DFT results

Q: What does HISS + one-dimensional multiphonon theory with HSE06 coupling give for the point defect Pt_Mg in rocksalt magnesia (total magnetic moment 0 μB for q = +2 and 1 μB for q = +1) (remark: the carrier changes its orbital on the way; from an extrapolated curve; other routes probably dominate; such values missed their lab check badly, and real capture can be far faster)?
A: The electron capture cross-section σn at 300 K via direct multiphonon emission, defect charge q = +2 before capture is 6.3e-20 cm².